Calculated properties

PBEsol+D3 run on In2Cd5S8 (I-4m2) (remark: doubtful: it includes the strain energy of another functional's geometry) finished: formation energy = -0.68 eV/atom
hybrid DFT (HSE06) run on Rh4Mg3CaN4 (I-42m) finished: formation energy = -0.30 eV/atom